Calculated properties

PBE predicts that VCoSi (F-43m) has a lowest optical phonon at the zone centre (negative if imaginary) of 295.0 cm⁻¹.
PBEsol predicts that a neutral Zn-site vacancy (VZn) (site 2 of 2) in CdZn3S2Se2 (Cmm2) (32-atom cell) has a mean outward shift of the defect site's first shell of neighbours of -0.100 Å and a largest shift of a host atom of 0.237 Å.
PBE predicts that a neutral Ge-site vacancy (VGe) (site 1 of 2) in ScGe2NbO8 (I-4) (24-atom cell) has a net spin moment of the cell of 4 μB and a largest spin moment on one atom of 0.572 μB.
PBE predicts that the (100) facet of SrCoNiAs2 (I-4m2) (6.0 Å film) has a mean distance to the nearest neighbour of 2.464 Å, a distance between the film's outermost nuclei of 4.621 Å and a shortest distance between two atoms of 2.215 Å.
PBEsol predicts that the (010) facet of ordered Hf0.5Ti0.5O2 (P21/m) (5.8 Å film) has a surface energy of 0.4 J/m2.
PBE gives Hf2ZrTiO8 (Cmm2) a lattice constant a of 6.799 Å, a lattice constant b of 6.821 Å and a lattice constant c of 6.353 Å.
r2SCAN predicts that the (11-20) surface of Ge3C (P3m1) (7.1 Å film) has an ionization energy of 4.5 eV.
LDA gives the neutral H interstitial (H_i) in graphite (C) (P63/mmc) (36-atom cell, from the pure elements) (remark: doubtful: it includes the strain energy of another functional's geometry) a formation energy of 1.2 eV.
LDA gives orthorhombic NiGe a calculated band gap of 0.0 eV.
LDA gives Sb8Se5S7 (Pm) a mean electron effective mass of 0.34 m_e.
revPBE predicts that TiWO5 (Pmn21) (remark: doubtful: it includes the strain energy of another functional's geometry) has a formation energy of -2.4 eV/atom.
PBEsol predicts that the (110) facet of TiTaGe2Si2 (F222) (4.2 Å film) has a surface energy of 2.1 J/m2.